Simulation summary

dehydrated amorphous SiO₂ with strained, exposed Si sites and 1.4 free OH/nm², C atom (in C2H4O; bonded to 3 H and C) of reacted MeCHO (inserted into a surface Si-O bond), coverage 0.69 per nm²; r2SCAN ΔSCF on r2SCAN+rVV10 geometries (remark: not checked against measurements; one small patch, and a learned potential made the glass; the surface is metastable, as it has a lower form; other products may be lower); core-level C 1s binding-energy shift (relative to C bonded to 3 H and C in gaseous MeCHO) -1.05 eV; initial-state part of the C 1s shift (relative to C bonded to 3 H and C in gaseous MeCHO) -0.13 eV; final-state (screening) part of the C 1s shift (relative to C bonded to 3 H and C in gaseous MeCHO) -0.92 eV